Simulation summary

- chalcopyrite CdSiAs₂: revPBE+D3 static dielectric constant 15.0